Simulation summary

| compound | symmetry | system | functional | remark | result |
|---|---|---|---|---|---|
| ordered Ba0.25Sr0.75O | Pm-3m | - | HISS | - | calculated VBM–CBM gap 4.57 eV |
| CdK3H5 | I4/mcm | - | MACE-MPA-0 (machine-learned potential) | - | volume per atom 19.3 Å³/atom |
| Ba2ScO3 | Immm | +0.75% uniaxial strain along [001] | r2SCAN+SOC | - | volume per atom 18.5 Å³/atom |
| Zn4AgAu3 | R-3m | at p = 5 GPa | OFR2 | - | electronic DOS in a window of about ±0.2 eV centered on the Fermi energy 0.235 states/eV per atom |
| ordered MgS0.5Se0.5 | I-42d | under biaxial strain of -1% in the (001) plane | PBEsol | without LO-TO splitting | highest optical phonon frequency at Γ 338 cm⁻¹ |
| Cu3PS4 | Pmn2_1 | under biaxial strain of -0.5% in the (010) plane | B3PW91 | - | calculated E_g^dir 2.728 eV |
| Cu10SnGe | C2/m | at 6 GPa | BLYP | - | calculated VBM–CBM gap 0.00 eV |
| SnMoW | I4/mmm | under biaxial strain of +0.5% in the (001) plane | HSE06 | - | volume per atom 18.6 Å³/atom |